Calculated properties

Cu2O(100) with 5.6 bridging OH per nm² (a model of copper's native oxide), carrying the product of Ru(chd)(CO)3 → Ru(chd)(CO)2* + CO, H2 adsorbed, 1.43 nm² cell / r2SCAN+rVV10 (remark: not checked against measurements) / ΔE_ads for the molecularly adsorbed state (negative = stable) -0.11 eV
amorphous MoO3 with 4.1 OH/nm² (model of the native oxide on Mo), MoCl5 adsorbed on a full inhibitor layer of pyridine (bound by pyridine → C5H4N* + H*; 2.0 per nm²), less one molecule per cell,, 1.46 nm² cell / r2SCAN+rVV10 (remark: not checked against measurements; its electronic state is in doubt; one patch of a glass that a learned potential made) / ΔE_ads for the molecularly adsorbed state (negative = stable) -2.01 eV
hydroxylated monoclinic ZrO2(-111), with 4.5 bridging OH per nm², tricarbonyl(trimethylenemethane)ruthenium adsorbed on a full inhibitor layer of ethanol (bound by EtOH + OH* → C2H5O* + H2O; 4.5 per nm²), less one molecule per cell,, 1.33 nm² cell / r2SCAN+rVV10 (remark: not checked against measurements) / ΔE_ads for the molecularly adsorbed state (negative = stable) -0.85 eV
GaN(0001) with 75% of the surface Ga atoms bearing OH and 25% bearing H2O, HfCl4 adsorbed, 1.05 nm² cell / ωB97M-V//r2SCAN+rVV10 (remark: not checked against measurements; includes a surface proton's move; the polar slab has an unscreened field; the slab has a lower form) / ΔE_ads for the molecularly adsorbed state (negative = stable) -2.25 eV
OH-terminated amorphous HfO2 (6.7 OH nm⁻²), diethylzinc adsorbed on a full inhibitor layer of aniline (bound by aniline + OH* → C6H6N* + H2O; 4.2 per nm²), less one molecule per cell,, 1.19 nm² cell / r2SCAN+rVV10 (remark: not checked against measurements; one patch of a glass that a learned potential made) / ΔE_ads for the molecularly adsorbed state (negative = stable) -0.80 eV
OH-terminated amorphous InGaZnO4 (6.9 OH nm⁻²), MoF6 adsorbed, 1.16 nm² cell / rev-vdW-DF2//r2SCAN+rVV10 (remark: not checked against measurements; a lower, reacted state exists; includes a rearrangement of the surface; one patch of a glass that a learned potential made; the slab has a lower form) / ΔE_ads for the molecularly adsorbed state (negative = stable) -1.79 eV
clean Ru(0001) surface, H2O adsorbed on a full inhibitor layer of methanethiol (bound by MeSH → CH3S* + ½ H2; 6.3 per nm²), 1.57 nm² cell / r2SCAN+rVV10 (remark: this method missed its lab check on layers' densities and losses) / ΔE_ads for the molecularly adsorbed state (negative = stable) -0.63 eV
bare TiN(100) surface, tricarbonyl(trimethylenemethane)ruthenium adsorbed on a full inhibitor layer of 1,2-ethanedithiol (bound by ethanedithiol → C2H5S2* + ½ H2; 3.4 per nm²), less one molecule per cell,, 1.78 nm² cell / r2SCAN+rVV10 (remark: not checked against measurements; the reference layer relaxed to a lower form) / ΔE_ads for the molecularly adsorbed state (negative = stable) -0.90 eV
OH-terminated amorphous SiO2 (4.1 OH nm⁻²), Mo(CO)6 adsorbed on a full inhibitor layer of octylphosphonic acid (bound by OctPO3H2 + OH* → PC8H18O3* + H2O; 4.1 per nm²), 1.45 nm² cell / rev-vdW-DF2//r2SCAN+rVV10 (remark: not checked against measurements; one patch of a glass that a learned potential made; the slab has a lower form) / ΔE_ads for the molecularly adsorbed state (negative = stable) -0.42 eV
bare W(110), (cyclopentadienyl)tris(dimethylamido)hafnium adsorbed on a full inhibitor layer of benzenethiol (bound by PhSH → C6H5S* + ½ H2; 2.0 per nm²), less one molecule per cell,, 1.48 nm² cell / rev-vdW-DF2//r2SCAN+rVV10 (remark: not checked against measurements) / ΔE_ads for the molecularly adsorbed state (negative = stable) -2.00 eV
clean Cu(111) surface, bis(2,4-dimethylpentadienyl)ruthenium adsorbed, 1.48 nm² cell / optB88-vdW//r2SCAN+rVV10 (remark: not checked against measurements) / ΔE_ads for the molecularly adsorbed state (negative = stable) -1.01 eV
amorphous WO3 slab with a surface OH density of 4.1 per nm², modeling the native oxide on tungsten, MoO2Cl2 adsorbed on a full inhibitor layer of butylphosphonic acid (bound by BuPO3H2 + OH* → PC4H10O3* + H2O; 1.4 per nm²), 1.46 nm² cell / r2SCAN+rVV10 (remark: not checked against measurements; includes a rearrangement of the surface; one patch of a glass that a learned potential made) / ΔE_ads for the molecularly adsorbed state (negative = stable) -0.82 eV
clean Mo(110) surface, MoF6 adsorbed on a full inhibitor layer of trimethoxy(propyl)silane (bound by Si(nPr)(OMe)3 → SiC5H13O2* + CH2O* + ½ H2; 2.0 per nm²), less one molecule per cell,, 1.54 nm² cell / rev-vdW-DF2//r2SCAN+rVV10 (remark: not checked against measurements; the reference layer relaxed to a lower form) / ΔE_ads for the molecularly adsorbed state (negative = stable) -4.28 eV
hydroxylated rutile SnO2(110), with 4.7 terminal OH and 4.7 bridging OH per nm², MoF6 adsorbed, 1.29 nm² cell / r2SCAN+rVV10 (remark: not checked against measurements; includes a surface proton's move; sensitive to the slab's thickness) / ΔE_ads for the molecularly adsorbed state (negative = stable) -1.28 eV
clean Rh(111) surface, HfCl4 adsorbed on a full inhibitor layer of butanethiol (bound by BuSH → C4H9S* + ½ H2; 7.0 per nm²), less one molecule per cell,, 0.99 nm² cell / optB88-vdW//r2SCAN+rVV10 (remark: not checked against measurements; its electronic state is in doubt; r2SCAN+rVV10's magnetism here may be an artefact; the reference layer relaxed to a lower form) / ΔE_ads for the molecularly adsorbed state (negative = stable) -0.52 eV
amorphous Si3N4 with 4.3 NH2 and 4.3 NH per nm², bis(1-dimethylamino-2-propoxo)nickel adsorbed, 2.33 nm² cell / ωB97M-V//r2SCAN+rVV10 (remark: not checked against measurements; a lower, reacted state exists; one patch of a glass that a learned potential made; the slab has a lower form) / ΔE_ads for the molecularly adsorbed state (negative = stable) -1.31 eV